{"formula": "Si(111), with one H on each top Si atom", "case": "etch step (*Si)SiCl3 + Cl(g) → *Si• + SiCl4(g) (Cl• breaking the last Si-Si back bond), 1.15 nm² cell", "xc": "RPBE//r²SCAN+rVV10", "remark": "not checked against measurements; without the halogen atom's spin-orbit coupling", "adsorption energy before reaction (negative if bound) [eV]": -0.23, "reaction energy (from the separated reactants to the separated products) [eV]": -2.09, "reaction energy (from the separated reactants to the adsorbed products, before desorption) [eV]": -1.88}
{"formula": "SiO2(101) surface (α-cristobalite) bearing 4.9 OH/nm² as single silanols", "case": "reaction O-GaMe2* + H2O → O-GaMe(OH)* + CH4 (co-reactant's ligand exchange; following O-H* + GaMe3 → O-GaMe2* + CH4; the grafted Ga is bonded to one O and one OH of the surface), periodic surface cell, 1.63 nm²", "xc": "r²SCAN+rVV10", "remark": "not checked against measurements", "adsorption energy before reaction (negative if bound) [eV]": -0.89, "reaction energy (from the separated reactants to the separated products) [eV]": -0.59, "reaction energy (from the separated reactants to the separated products, at the best site found) [eV]": -1.16, "reaction energy (from the separated reactants to the adsorbed products, before desorption) [eV]": -0.78, "desorption energy of the gaseous product [eV]": 0.19}